compound; space group; system; theory; remark; result
In1 K1 Se2; R-3m; -; PBEsol; -; "single-crystal elastic constant C13 22.54 GPa; single-crystal elastic constant C33 64.26 GPa; single-crystal elastic constant C44 21.07 GPa; Poisson's ratio (Voigt–Reuss–Hill average) 0.275; vL (polycrystal) 3.736 km s⁻¹; aggregate shear-wave velocity VS 2.081 km s⁻¹"
ordered TiIn₀.₅Ga₀.₅; P4/mmm; -; r²SCAN; -; "single-crystal elastic constant C13 74.91 GPa; single-crystal elastic constant C33 188.7 GPa; single-crystal elastic constant C44 90.89 GPa; Poisson's ratio (Voigt–Reuss–Hill average) 0.252; vL (polycrystal) 5.526 km s⁻¹; aggregate shear-wave velocity VS 3.181 km s⁻¹"
Cd3 S3 Te2 Zn2; I-4m2; -; PBEsol; -; "single-crystal elastic constant C13 48.50 GPa; single-crystal elastic constant C33 72.90 GPa; single-crystal elastic constant C44 25.46 GPa; Poisson's ratio (Voigt–Reuss–Hill average) 0.346; vL (polycrystal) 3.967 km s⁻¹; aggregate shear-wave velocity VS 1.927 km s⁻¹"
Ag2 Li1 Nb1 Se4; P-42m; -; PBEsol; -; "single-crystal elastic constant C13 4.33 GPa; single-crystal elastic constant C33 27.89 GPa; single-crystal elastic constant C44 3.08 GPa; Poisson's ratio (Voigt–Reuss–Hill average) 0.304"
Fe1 Ir4 Mg3; P4/mmm; -; r²SCAN; -; "single-crystal elastic constant C13 134.8 GPa; single-crystal elastic constant C33 248.1 GPa; single-crystal elastic constant C44 117.1 GPa; max. atomic spin moment ms 3.332 μB; Poisson's ratio (Voigt–Reuss–Hill average) 0.281; vL (polycrystal) 4.784 km s⁻¹"
C1 Co2 Mg1 Ru1; P4/mmm; -; PBEsol; -; "single-crystal elastic constant C13 105.4 GPa; single-crystal elastic constant C33 521.2 GPa; single-crystal elastic constant C44 93.41 GPa; max. atomic spin moment ms 0.841 μB; MCA energy (positive for easy-axis anisotropy) -0.085 meV per atom; volumetric magnetocrystalline anisotropy Kmc (positive for easy axis, negative for easy plane) -1.205 MJ/m³"
ordered Mg₀.₅Cd₀.₅Te; P-4m2; -; PBEsol; -; "single-crystal elastic constant C13 33.61 GPa; single-crystal elastic constant C33 48.23 GPa; single-crystal elastic constant C44 17.79 GPa; Poisson's ratio (Voigt–Reuss–Hill average) 0.352; vL (polycrystal) 3.412 km s⁻¹; aggregate shear-wave velocity VS 1.632 km s⁻¹"
Hf1 Mn1 Sb2; P-3m1; -; HSE12; -; "single-crystal elastic constant C13 45.99 GPa; single-crystal elastic constant C33 105.4 GPa; single-crystal elastic constant C44 57.80 GPa; max. atomic spin moment ms 4.568 μB; Poisson's ratio (Voigt–Reuss–Hill average) 0.254; vL (polycrystal) 3.788 km s⁻¹"
CoCu6; R-3; -; r²SCAN; -; "single-crystal elastic constant C13 98.63 GPa; single-crystal elastic constant C33 286.8 GPa; single-crystal elastic constant C44 53.36 GPa; max. atomic spin moment ms 1.889 μB; Poisson's ratio (Voigt–Reuss–Hill average) 0.329; vL (polycrystal) 5.143 km s⁻¹"
Mg1 Ni8; I4/mmm; using the Ni₈Al cell parameters; r²SCAN; -; "single-crystal elastic constant C13 168.7 GPa; single-crystal elastic constant C33 290.9 GPa; single-crystal elastic constant C44 143.7 GPa; max. atomic spin moment ms 0.644 μB; Poisson's ratio (Voigt–Reuss–Hill average) 0.294; vL (polycrystal) 6.332 km s⁻¹"
SrIn2O4; I4/mmm; -; rev-vdW-DF2; -; "single-crystal elastic constant C13 79.26 GPa; single-crystal elastic constant C33 290.9 GPa; single-crystal elastic constant C44 34.48 GPa; Poisson's ratio (Voigt–Reuss–Hill average) 0.310; vL (polycrystal) 5.387 km s⁻¹; aggregate shear-wave velocity VS 2.825 km s⁻¹"
Fe1 Ir8; I4/mmm; -; PBEsol; -; "single-crystal elastic constant C13 236.8 GPa; single-crystal elastic constant C33 589.0 GPa; single-crystal elastic constant C44 268.3 GPa; max. atomic spin moment ms 2.059 μB; Poisson's ratio (Voigt–Reuss–Hill average) 0.236; vL (polycrystal) 5.541 km s⁻¹"
VS; I41md; -; PBEsol; -; "single-crystal elastic constant C13 110.9 GPa; single-crystal elastic constant C33 295.7 GPa; single-crystal elastic constant C44 112.4 GPa; Poisson's ratio (Voigt–Reuss–Hill average) 0.238; vL (polycrystal) 8.032 km s⁻¹; aggregate shear-wave velocity VS 4.710 km s⁻¹"
Cu2 Nb1; P6/mmm; -; BLYP; -; "single-crystal elastic constant C13 79.38 GPa; single-crystal elastic constant C33 329.5 GPa; single-crystal elastic constant C44 47.46 GPa; Poisson's ratio (Voigt–Reuss–Hill average) 0.298; vL (polycrystal) 5.381 km s⁻¹; aggregate shear-wave velocity VS 2.885 km s⁻¹"
H1 La1 Se1; P-6m2; -; BEEF-vdW; -; "single-crystal elastic constant C13 30.03 GPa; single-crystal elastic constant C33 139.4 GPa; single-crystal elastic constant C44 41.95 GPa; median energy of optical transitions 5.131 eV; Poisson's ratio (Voigt–Reuss–Hill average) 0.225; vL (polycrystal) 4.670 km s⁻¹"
F2 I2 Rb2 Sr1; I4/mmm; -; r²SCAN; -; "single-crystal elastic constant C13 4.48 GPa; single-crystal elastic constant C33 27.52 GPa; single-crystal elastic constant C44 7.36 GPa; Poisson's ratio (Voigt–Reuss–Hill average) 0.234; vL (polycrystal) 2.996 km s⁻¹; aggregate shear-wave velocity VS 1.764 km s⁻¹"
Hf1 In1 Pd2; P4/mmm; -; r²SCAN; -; "single-crystal elastic constant C13 98.76 GPa; single-crystal elastic constant C33 161.9 GPa; single-crystal elastic constant C44 31.83 GPa; Poisson's ratio (Voigt–Reuss–Hill average) 0.365; vL (polycrystal) 3.914 km s⁻¹; aggregate shear-wave velocity VS 1.804 km s⁻¹"
Ag1 Cd1 S4 Sb1; I-4; -; r²SCAN; -; "single-crystal elastic constant C13 25.05 GPa; single-crystal elastic constant C33 37.41 GPa; single-crystal elastic constant C44 16.14 GPa; Poisson's ratio (Voigt–Reuss–Hill average) 0.329; vL (polycrystal) 3.058 km s⁻¹; aggregate shear-wave velocity VS 1.544 km s⁻¹"
As1 Be1 Ca1 H1; P3m1; using the CaBePH cell parameters; r²SCAN; -; "single-crystal elastic constant C13 40.46 GPa; single-crystal elastic constant C33 128.3 GPa; single-crystal elastic constant C44 66.17 GPa; Poisson's ratio (Voigt–Reuss–Hill average) 0.202; vL (polycrystal) 6.832 km s⁻¹; aggregate shear-wave velocity VS 4.175 km s⁻¹"
Co2 Cu7; P-31m; -; PBEsol; -; "single-crystal elastic constant C13 106.2 GPa; single-crystal elastic constant C33 316.7 GPa; single-crystal elastic constant C44 57.38 GPa; max. atomic spin moment ms 1.517 μB; Poisson's ratio (Voigt–Reuss–Hill average) 0.329; vL (polycrystal) 5.435 km s⁻¹"
NbMn4Mo5; P4/mmm; -; r²SCAN; doubtful; "single-crystal elastic constant C13 112.9 GPa; single-crystal elastic constant C33 214.0 GPa; single-crystal elastic constant C44 50.20 GPa; max. atomic spin moment ms 2.863 μB; Poisson's ratio (Voigt–Reuss–Hill average) 0.348; vL (polycrystal) 5.009 km s⁻¹"
ordered InSe₀.₅S₀.₅; P-3m1; -; LDA; -; "single-crystal elastic constant C13 15.22 GPa; single-crystal elastic constant C33 39.69 GPa; single-crystal elastic constant C44 9.51 GPa; Poisson's ratio (Voigt–Reuss–Hill average) 0.282"
Br2 H1 K1; I4/mcm; -; BEEF-vdW; -; "single-crystal elastic constant C13 5.52 GPa; single-crystal elastic constant C33 17.49 GPa; single-crystal elastic constant C44 4.51 GPa; Poisson's ratio (Voigt–Reuss–Hill average) 0.272; vL (polycrystal) 2.708 km s⁻¹; aggregate shear-wave velocity VS 1.517 km s⁻¹"
Co1 La1 P1 Si1; P4/nmm; -; r²SCAN; -; "single-crystal elastic constant C13 56.12 GPa; single-crystal elastic constant C33 152.6 GPa; single-crystal elastic constant C44 39.16 GPa; max. atomic spin moment ms 0.670 μB; Poisson's ratio (Voigt–Reuss–Hill average) 0.264; vL (polycrystal) 5.483 km s⁻¹"